Calculated properties

| Formula | Space group | Case | Functional | Result | lab value |
|---|---|---|---|---|---|
| cubic NpPd3 | - | 237Np Mössbauer spectrum | r2SCAN meta-GGA | neptunium isomer shift referenced to NpAl2 -24 mm/s; Np quadrupole coupling constant 0.00 mm/s | - |
| alpha-MnMoO4-type CrO4V | No. 12 | - | r2SCAN+U | elastic shear modulus 63.2 GPa; modulus of elasticity in tension 168 GPa; transverse contraction ratio 0.33; D_calc 3.93 g/cm³; bulk modulus −V(∂P/∂V) 161 GPa; universal anisotropy index A^U 0.58 | CrO4V (CrO4V-type, Cmcm): bulk modulus 63 GPa |
| iron tin tungsten oxide FeSnWO6 | No. 15 | - | r2SCAN+U | Weiss constant θ -4.6 K | - |
| NaP2S6Y | No. 2 | - | r2SCAN meta-GGA | mean Na Bader volume 10.3 Å3; mean Y Bader volume 14.8 Å3; mean P Bader volume 10.6 Å3; mean S Bader volume 30.2 Å3 | - |
| calcium rhodium boride Ca8Rh4B | No. 227 | - | r2SCAN meta-GGA | volume 24.4 Å³/atom | - |
| FeNi7Rh2 | P-1 | - | r2SCAN meta-GGA | on-site magnetic moment m_Fe 3.19 μ_B; on-site magnetic moment m_Rh 0.74 μ_B | - |
| Y2IrPtIn4 intermetallic | No. 38 | - | r2SCAN meta-GGA | average imaginary part of the interband relative permittivity (800–2500 nm) 26 | - |
| aluminum germanide Al5Ge | No. 65 | - | r2SCAN meta-GGA | Bader partial charge averaged over Al sites 0.25 e; Bader partial charge averaged over Ge sites -1.25 e | - |
| INa3O6Rb2 | No. 12 | - | r2SCAN shifted to the HSE06 gap | refractive index for 589 nm light polarised parallel to the b-axis 1.71; 589 nm refractive index along an indicatrix axis inclined at 4° to a 1.71; n(589 nm) nearly ⊥ ab 1.72 | - |
| yttrium palladium silicide Y2Pd21Si6 | No. 225 | - | r2SCAN meta-GGA | Bader partial charge averaged over Y sites 1.84 e; Bader partial charge averaged over Pd sites -0.46 e; Bader partial charge averaged over Si sites 0.99 e | - |
| HfNi15Zn4 | P4/mmm | - | r2SCAN meta-GGA | mean Hf Bader volume 11.7 Å3; mean Ni Bader volume 11.5 Å3; mean Zn Bader volume 10.5 Å3 | - |
| Ni3Cu2Al intermetallic | No. 164 | - | r2SCAN meta-GGA | worst-axis ρ0λ 14.0 ×10⁻¹⁶ Ω m²; transport spin polarisation 32 % | - |
| Ca2NiZn intermetallic | No. 160 | - | r2SCAN+rVV10 | plasma energy ħω_p 4.44 eV; Fermi velocity vF (rms) 5.78 ×10⁵ m/s; figure of merit ρ0λ 15.2 ×10⁻¹⁶ Ω m²; smallest principal plasma frequency 4.35 eV; maximum plasma frequency 4.47 eV; resistivity–mean free path product along the best axis 14.9 ×10⁻¹⁶ Ω m² | - |
| AsK2NaO4 | No. 11 | - | r2SCAN meta-GGA | O 2p orbital occupancy per atom 5.1; mean energy of the filled oxygen 2p states measured from the valence band edge -1.47 eV | - |
| sodium zinc gallium chloride NaZn2GaCl6 | No. 15 | - | r2SCAN+rVV10 | nearest-neighbour Zn–Cl distance 2.22 Å; nearest-neighbour Na–Cl distance 2.72 Å; nearest-neighbour Ga–Cl distance 2.82 Å | - |
| NiPtO4 | Cmmm | - | r2SCAN+U | Bader partial charge averaged over Ni sites 1.48 e; Bader partial charge averaged over Pt sites 1.96 e; Bader partial charge averaged over O sites -0.86 e | - |
| AmBa2O6Sb | No. 148 | - | r2SCAN meta-GGA | magnetic moment 0.60 Bohr magnetons per atom | - |
| AsOY2 | No. 166 | - | r2SCAN meta-GGA | Y-site Vzz 3.22 ×10²¹ V/m²; asymmetry parameter of the electric field gradient at Y 0.00; As-site Vzz 4.68 ×10²¹ V/m²; asymmetry parameter of the electric field gradient at As 0.00; size of the As NMR quadrupolar coupling CQ 35.2 MHz; highest zero-field quadrupole resonance frequency of the As nuclei 17.6 MHz | - |
| HfZr7 intermetallic | No. 71 | - | r2SCAN meta-GGA | absorption cross section per unit volume of a small sphere in water from 400 to 700 nm 13 μm²/μm³; absorption cross section per unit volume of a small sphere in water from 700 to 1350 nm 4.2 μm²/μm³ | - |
| indium chromium telluride InCr2Te4 | No. 227 | - | r2SCAN with spin–orbit coupling | spin contribution to the magnetization 0.39 T | - |
| La2Mg2In intermetallic | No. 12 | - | r2SCAN meta-GGA | elastic stiffness constant C46 6.1 GPa | - |
| cesium barium zinc fluoride Cs2BaZn3F12 | No. 166 | - | r2SCAN meta-GGA | Cs 5p orbital occupancy per atom 6.0; Cs 5p-band center vs. EF (occupied states) -4.98 eV; Ba 5p orbital occupancy per atom 5.9; Ba 5p-band center vs. EF (occupied states) -9.27 eV; Zn 3d orbital occupancy per atom 9.7; Zn 3d-band center vs. EF (occupied states) -4.36 eV | - |
| Cl2H8MnN4 | No. 12 | - | r2SCAN+rVV10 | magnetic moment 0.00 Bohr magnetons per atom | - |
| rubidium magnesium indium fluoride RbMgInF6 | No. 74 | - | r2SCAN meta-GGA | Eg (r2SCAN, no SOC) 5.54 eV | - |
| Hg3Se2S | Cc | - | HSE06 hybrid DFT | calculated energy band gap 0.00 eV | - |
| CaNiRhP2 | I4/mmm | - | r2SCAN meta-GGA | hyperbolic bandwidth 0.06 eV; average imaginary part of the interband relative permittivity (800–2500 nm) 33 | - |
| CoIrPt6 intermetallic | No. 139 | - | r2SCAN meta-GGA | partial DOS of Co 3d states at EF per eV and Co atom 0.82; partial DOS of Ir 5d states at EF per eV and Ir atom 0.94; partial DOS of Pt 5d states at EF per eV and Pt atom 0.62 | - |
| calcium silver selenide CaAg2Se2 | No. 164 | - | r2SCAN meta-GGA | bulk elastic modulus 57 GPa | - |
| CsRbTl2Te2 | P-3m1 | - | r2SCAN+rVV10 | mean Cs Bader volume 39.1 Å3; mean Rb Bader volume 26.6 Å3; mean Tl Bader volume 34.4 Å3; mean Te Bader volume 49.2 Å3 | - |
| Pd3Pt4In2 intermetallic | No. 12 | - | r2SCAN meta-GGA | elastic stiffness constant C44 82.5 GPa; elastic stiffness constant C55 47.7 GPa; elastic stiffness constant C66 65.3 GPa; elastic stiffness constant C15 13.5 GPa; elastic stiffness constant C25 3.2 GPa; elastic stiffness constant C35 -20.7 GPa | - |
| C28H26Si2 | P-1 | - | r2SCAN+rVV10 | electron band mass 3.80 m_0 | - |
| La3Pt2Sn4 intermetallic | No. 12 | - | r2SCAN meta-GGA | Im ε_inter at ħω = 0.5 eV 44; Im ε_inter at ħω = 0.75 eV 33; Im ε_inter at ħω = 1 eV 26; Im ε_inter at ħω = 1.25 eV 19; Im ε_inter at ħω = 1.5 eV 18; Im ε_inter at ħω = 2 eV 15 | - |